First-principles data

When Sn2HgBaCl8 (P-1, No. 2) is calculated with r2SCAN+rVV10, the field gradient Vzz (Hg) is -51.5 ×10²¹ V/m² and the field gradient's asymmetry (Hg) is 0.19.
When Ga4IrRhSr2 (Amm2, No. 38) is calculated with r²SCAN, the field gradient Vzz (Ir) is 18.5 ×10²¹ V/m², the field gradient's asymmetry (Ir) is 0.04, the quadrupole coupling size (Ir) is 365 MHz and the highest NQR line (Ir) is 183 MHz.
We ran r²SCAN on Ga4Pt2PdBa (R-3m, No. 166) and found that its field gradient Vzz (Ba) is -0.33 ×10²¹ V/m², its quadrupole coupling size (Ba) is 1.89 MHz, its highest NQR line (Ba) is 0.943 MHz and its field gradient Vzz (Pd) is 0.19 ×10²¹ V/m².
When AuNi2Sc8 (C2/m, No. 12) is calculated with r²SCAN, the field gradient Vzz (Au) is -22.6 ×10²¹ V/m² and the field gradient's asymmetry (Au) is 0.59.
When platinum monoboride (PtB) (P-1, No. 2) is calculated with r²SCAN, the field gradient Vzz (Pt) is 46.4 ×10²¹ V/m² and the field gradient's asymmetry (Pt) is 0.27.
We ran r2SCAN+rVV10 on Hg2KCl5 (Cmcm, No. 63) and found that its field gradient Vzz (Hg) is 6.72 ×10²¹ V/m² and its field gradient's asymmetry (Hg) is 0.72.
We ran r²SCAN on HfNiIrZn (I-4m2) and found that its field gradient Vzz (Ir) is 3.05 ×10²¹ V/m², its field gradient's asymmetry (Ir) is 0.00, its quadrupole coupling size (Ir) is 60.2 MHz and its highest NQR line (Ir) is 30.1 MHz.
We ran r²SCAN on BaPt2Ge2 (C2/m) and found that its field gradient Vzz (Pt) is 22.5 ×10²¹ V/m² and its field gradient's asymmetry (Pt) is 0.54.